Computed values

Task: estimate the MACE-MPA-0 (machine-learned potential) result for a (100)-oriented surface of monoclinic InPt<sub>2</sub>Ca<sub>2</sub> (C2/c, monoclinic) (19.3 Å thick).
Answer: surface energy σ 0.85 J/m²

Q: What does DFT-LDA give for a (11-20)-oriented surface of rhombohedral YO (R-3m, rhombohedral) (10.7 Å thick) (remark: doubtful: it includes the strain energy of another functional's geometry)?
A: The surface energy σ is 1.14 J/m².

Q: What does PET-OMat-S (machine-learned potential) give for the (110) surface of HfTiCu (I4mm) (10.7 Å film)?
A: The surface energy σ is 1.80 J/m².

Task: estimate the r2SCAN meta-GGA result for a (100)-oriented surface of tetragonal Co<sub>2</sub>YP<sub>2</sub> (P4/nmm, tetragonal) (3.9 Å thick).
Answer: surface energy σ 1.44 J/m²

Q: What does HSE06 hybrid DFT give for a (100)-oriented surface of tetragonal Bi<sub>2</sub>Ca<sub>2</sub>Sr<sub>2</sub>S (I4/mmm, tetragonal) (7.8 Å thick) (remark: doubtful: it includes the strain energy of another functional's geometry)?
A: The surface energy σ is 0.67 J/m².

Task: estimate the optB88-vdW result for the (010) surface of Ti4TaRu (C2/m) (6.7 Å film) (remark: doubtful: it includes the strain energy of another functional's geometry).
Answer: surface energy σ 2.30 J/m²

Q: What does vdW-DF-cx give for a (010)-oriented surface of monoclinic ZnCdSSe (Pm, monoclinic) (14.1 Å thick) (remark: doubtful: it includes the strain energy of another functional's geometry)?
A: The surface energy σ is 0.49 J/m².

Q: What does HSE12s give for a (001)-oriented surface of orthorhombic InNbTi<sub>2</sub> (Cmcm, orthorhombic) (7.1 Å thick) (remark: doubtful: it includes the strain energy of another functional's geometry)?
A: The surface energy σ is 2.05 J/m².

Q: What does DFT (PBEsol) give for a (100)-oriented surface of tetragonal ZnRuSrP (P4/nmm, tetragonal) (11.8 Å thick)?
A: The surface energy σ is 0.88 J/m².

Task: estimate the HSE06 hybrid DFT result for a (11-20)-oriented surface of 211 MAX phase AlTa<sub>2</sub>C (4.6 Å thick) (remark: doubtful: it includes the strain energy of another functional's geometry).
Answer: surface energy σ 2.93 J/m²

Task: estimate the MACE-MPA-0 (machine-learned potential) result for the (010) surface of CsLiCd3O4 (Cm) (7.5 Å film).
Answer: surface energy σ 0.61 J/m²

Q: What does r2SCAN+rVV10 give for a (110)-oriented surface of tetragonal AlCa<sub>2</sub>Sr (P4mm, tetragonal) (10.9 Å thick)?
A: The surface energy σ is 0.61 J/m².

Task: estimate the rev-vdW-DF2 result for a (11-20)-oriented surface of rhombohedral InTi<sub>3</sub>S<sub>6</sub> (R-3, rhombohedral) (8.7 Å thick) (remark: doubtful: it includes the strain energy of another functional's geometry).
Answer: surface energy σ 0.55 J/m²

Q: What does r2SCAN meta-GGA give for a (001)-oriented surface of orthorhombic Ag<sub>2</sub>ClF<sub>2</sub> (Fddd, orthorhombic) (7.1 Å thick)?
A: The surface energy σ is 0.25 J/m².

Task: estimate the optB88-vdW result for a (001)-oriented surface of cubic SnTa (P2<sub>1</sub>3, cubic) (8.1 Å thick).
Answer: surface energy σ 1.22 J/m²

Q: What does r2SCAN meta-GGA give for a (110)-oriented surface of orthorhombic SnGe<sub>2</sub>Se<sub>2</sub>Te (Cmc2<sub>1</sub>, orthorhombic) (11.4 Å thick)?
A: The surface energy σ is 0.08 J/m².